r2SCAN meta-GGA run on AgHS(110) surface (space group Ama2, orthorhombic), 8.6 Å thick finished: distance between the film's outermost nuclei = 8.416 Å, shortest distance between two atoms = 1.344 Å
HSE06 hybrid DFT run on ordered ScTe0.5Se0.5 (space group R3m, rhombohedral), phosphorus replacing tellurium, 1/7 substitution finished: density of states within about 0.4 eV of the Fermi level = 0.281 states/eV per atom